Calculated properties

Formula	Symmetry	Method	max(m<sub>DOS</sub>,e, m<sub>DOS</sub>,h) from r2SCAN [m₀]
tetragonal potassium tetrachloropalladate(II) (K<sub>2</sub>PdCl<sub>4</sub>)	P4/mmm	a calculation of effective masses (r2SCAN on HSE06's structure, without spin-orbit coupling)	9.23